MACE-MPA-0 (machine-learned potential) gives Y2AgO2 (I4/mmm) (remark: without LO-TO splitting) a highest zone-center phonon frequency of 447 cm⁻¹. HSE06 predicts that LaYInCd (F-43m) (remark: without LO-TO splitting) has a highest zone-center phonon frequency of 129 cm⁻¹.